First-principles data

A Cl atom (bonded to Ga of the surface) of reacted SiH2Cl2 (split into SiH2 (on O) and 2 × Cl (on Ga)) on clean β-Ga2O3(010) surface (adsorbate coverage of 0.73 per nm²) was studied in HSE06 ΔSCF on r²SCAN+rVV10 geometries (remark: not checked against measurements; the surface is metastable, as it has a lower form; other products may be lower), where its core-level Cl 2p3/2 binding-energy shift (relative to Cl bonded to Si in gaseous SiH2Cl2) equals -1.97 eV.
An H atom (of a hydroxyl; nearest O at 0.968 and 2.18 Å; its O has Zn at 1.98 Å (which has 4 O), Ga at 2.03 Å (5 O)) at interstitial H (charge +1; as a hydroxyl; nearest metals Zn at 2.3 Å, Ga at 2.4 Å, Zn at 2.8 Å, Ga at 3.0 Å and Ga at 3.1 Å) in amorphous Ga-Zn-O with Ga:Zn = 2:1 was studied in LAK on r²SCAN geometries (remark: such values missed their lab check, which had only other elements; a learned potential made the glass), where its quadrupole coupling C_Q of ²H equals 0.293 MHz and its field-gradient asymmetry η equals 0.04.
layered hexagonal phase of GaN containing magnesium at 8.33% and silicon at 8.33% of the cation sites, constrained to stay flat (pinned to the wurtzite polymorph's (0001) surface mesh, biaxial in-plane strain of +2%, cation disorder from a single Ga40Mg4Si4N48 SQS) was studied in HSE06 on r²SCAN+rVV10 geometries (remark: not checked against measurements), where its energy relative to the wurtzite film equals 452.8 meV per formula unit.
Mg on Al's site near the interface of amorphous Al2O3 on amorphous InGa3Zn2O8 (0.0 Å into the amorphous InGa3Zn2O8 from interface 1, at a site bonded to 5 O) was studied in HSE06 (remark: one site in one model; a metastable level; involves a charge at which the stack's own anions bond to each other; this method missed its lab check), where its transition level above valence band of amorphous InGa3Zn2O8 (+1/0) equals 1.13 eV, its transition level below conduction band of amorphous InGa3Zn2O8 (+1/0) equals 1.73 eV, its transition level above valence band of amorphous Al2O3 (+1/0) equals 0.87 eV and its transition level below conduction band of amorphous Al2O3 (+1/0) equals 4.57 eV.
Within RPBE on r²SCAN geometries, dissolved Sb in RhAl in Pm-3m (rich limits set by the pure elements or spontaneous vacancies, ignoring other compounds) (remark: the same calculation in r2SCAN missed its lab check; may not be converged with the cell's size; this route is in doubt) is found to have an equilibrium activation energy of diffusion by Rh vacancies, from its most stable site (Rh-rich) of 7.94 eV and an equilibrium activation energy of diffusion by Rh vacancies, from its most stable site (Al-rich) of 3.18 eV.
gaseous Ni(CO)2(thf) (name: dicarbonyl(tetrahydrofuran)nickel) was studied in binary-encounter-Bethe (BEB) theory on G0W0 levels//ωB97X-D3(BJ) (remark: not checked against measurements), where its peak total electron-impact ionization cross section equals 23.5 Å² and its electron energy at the peak of the ionization cross section equals 90 eV.
Within r2SCAN, anatase TiO2 (I41/amd) with Zr/(Zr+Ti) = 6.25% (1.8×10²¹ cm⁻³) (neutral dopants in a periodic supercell, undoped r2SCAN lattice parameters, without SOC) (remark: not checked against measurements) is found to have a band velocity relative to the undoped band's (corrected for the array's band folding, conduction band, at the level that one electron per dopant would reach) of 1.02, a spectral weight kept by the unfolded band (conduction band, at the level that one electron per dopant would reach) of 93 %, a share of the band on Zr (conduction band, at the level that one electron per dopant would reach) of 0.6 % and a share of the band on the replaced atom before doping (conduction band, at the level that one electron per dopant would reach) of 6.0 %.
Within TASK on r²SCAN geometries, Ge-site-doped SiGe (F-43m) with 3.7×10²⁰ V atoms per cm³ (1.56% of that sublattice) (neutral dopants arranged periodically in an ordered alloy, fixed undoped r2SCAN cell, without spin-orbit interaction) (remark: not checked against measurements) is found to have a shift on doping of the lowest level into which the conduction band edge splits (majority spin) of -0.009 eV, a spectral weight of the lowest level into which the conduction band edge splits (majority spin) of 51 %, a shift on doping of the second-lowest level into which the conduction band edge splits (majority spin) of 0.140 eV and a spectral weight of the second-lowest level into which the conduction band edge splits (majority spin) of 39 %.